Computed values

When Cl2 adsorbed on bare Ge(100), with buckled dimers (p(2×2)) (coverage 0.78 per nm², reacted: split into 2 × Cl (on Ge), 1 Cl-Cl bond opened) is calculated with r2SCAN+rVV10, the shortest bond from adsorbate Cl to surface Ge is 2.18 Å.